amorphous InGaZnO4 with a low mass density of 4.75 g cm⁻³, O atom (bonded to 2 Ga and 1 Zn; 3.16 Å from the defect) at an O vacancy holding one H (charge -1; as H on metal; the missing O was bonded to 2 In and 1 Ga; nearest metals Ga at 1.9 Å, In at 2.0 Å, In at 2.2 Å, Zn at 3.3 Å and Zn at 3.4 Å) by LAK on r2SCAN geometries (remark: such values missed their lab check; a learned potential made the glass; the structure isn't a minimum in HSE06; metals trap two of the electrons, and in HSE06 such forms are almost never as stable as charge +1) → oxygen-17 quadrupolar coupling C_Q 5.40 MHz